| Formula | Symmetry | System | Theory | Remark | Surface energy [J/m2] |
|---|---|---|---|---|---|
| Li3Ni4SbO8 | I4/mmm | (114) surface | r²SCAN | may be polar | 1.5 |
| BaAs2 | No. 7 | (001) surface | r²SCAN | may be polar | 0.5 |
| RbLiCd3S4 | No. 8 | (010) surface | r²SCAN | - | 0.5 |
| Ca5V3O12 | No. 62 | (011) surface | r²SCAN | - | 0.7 |
| Mg3Fe20B6 | No. 225 | (100) surface | r²SCAN | - | 2.4 |
| half-Heusler ZrPtPb | - | (110) surface | r²SCAN | - | 1.6 |
| BaAu | No. 62 | (101) surface | r²SCAN | - | 0.5 |
| Tl4SiS4 | No. 9 | (021) surface | r²SCAN | - | 0.1 |